r2SCAN+rVV10 run on low-cristobalite SiO2(101) with 4.9 single silanol groups per square nanometre, reaction O-H* + VCl4 → O-VCl3* + HCl (first ligand exchange), 1.63 nm² cell (remark: not checked against measurements) finished: adsorption energy before reaction (negative if bound) = -0.65 eV, energy of the separated products relative to the separated reactants = -0.01 eV, overall reaction energy at the best site found, separated reactants to separated products = -0.23 eV, reaction energy excluding product desorption (separated reactants to adsorbed products) = -0.34 eV, energy of desorption of the gaseous product = 0.33 eV